Simulation summary

According to LDA, tin substituting for zirconium in ZrHf3N4 [Pm-3m] (substitution level 1/4) has a density of states within about 0.4 eV of the Fermi level of 0.316 states/eV per atom.
At the LDA level, CdZn3Cl8 [R-3m] shows an energy of formation of -1.3 eV/atom.